Simulation summary

Ba3CaTe2Se2 (Cmmm); PBEsol+D3(BJ) (remark: doubtful: it includes the strain energy of another functional's geometry); mixing energy relative to Ba$_{3}$CaSe$_{4}$ and Ba$_{3}$CaTe$_{4}$ in the Cmmm structure 52.37 meV atom⁻¹